Simulation summary

Calculations on Mg3P2 (magnesium phosphide) [Pn-3m] (biaxially strained by +1.5% in the (111) plane, cell otherwise fixed) with GGA-PBE yield a strain-induced change in total energy of 4.185 meV atom⁻¹ and an average in-plane normal stress (+ tensile, − compressive) of 1.984 GPa.

With GGA-PBE, we obtain for HfZrNb2O8 (hafnium zirconium niobium oxide) [P2/m] (+3% strain along the [010] axis, no transverse cell relaxation) a strain-induced change in total energy of 9.618 meV atom⁻¹ and a uniaxial stress σ (positive in tension) of 10.08 GPa.

Calculations on BaSrHf2O6 (barium strontium hafnium oxide) [P4/mmm] (biaxially strained by +3% in the (110) plane, cell otherwise fixed) with GGA-PBEsol yield a strain-induced change in total energy of 29.37 meV atom⁻¹ and an average in-plane normal stress (+ tensile, − compressive) of 10.71 GPa.

With GGA-PBEsol, we obtain for GaAlPSb [R3m] (biaxially strained by +3% in the (10-10) plane, cell otherwise fixed) a strain-induced change in total energy of 20.58 meV atom⁻¹ and an average in-plane normal stress (+ tensile, − compressive) of 4.230 GPa.